Calculated properties

In3Al2As2Sb3 (Imm2) | DFT (PBE) | formation energy from the elements: -0.18 eV/atom
ZrWC2 (R-3m) | DFT (PBE) | mean atomic volume: 11.6 Å³/atom
PdCoOSe (R3m) | DFT (PBE) | mean atomic volume: 14.6 Å³/atom
SrMgI4 (R-3m) | DFT (PBE) | mean atomic volume: 40.1 Å³/atom
FeRhNi2 (P3m1) | RPBE | formation energy from the elements: 0.03 eV/atom
Pd2Si (Fm-3m) | DFT (PBEsol) | compression modulus: 182 GPa
GeSi3O8 (Cmmm), under biaxial strain of -0.8% in the (001) plane | DFT (PBEsol) | cell length a: 5.938 angstrom | unit-cell parameter b: 5.985 angstrom | lattice parameter c: 5.499 angstrom | crystal density: 4.841 g/cm^3 | mean nearest-neighbour distance: 1.784 angstrom | minimum distance from Si to its nearest neighbors: 1.766 angstrom
SnGeS2, nanosheet | PBE0@PBE | calculated min. direct gap: 2.571 eV
SnSiO4 (C2) | PBE0 | calculated min. direct gap: 5.438 eV
Co4B3 (C2/c), ε_[100] = +1%, uniaxial | PET-OMat-S (machine-learned potential) | mean atomic volume: 8.3 Å³/atom
EuGe2-type CaSi2 (P-3m1), under biaxial strain of -0.75% in the (11-20) plane | WC | DOS within ~0.2 eV of E_F: 0.200 states/eV per atom | Fermi-surface average of v_F: 6.458 10⁵ m/s
S (P3121) | PBE+D3(BJ) (remark: doubtful) | cell length a: 4.269 angstrom